Computed values

PET-OMat-S (machine-learned potential) gives cementite-type Cr3C a volume of 9.7 Å³ per atom.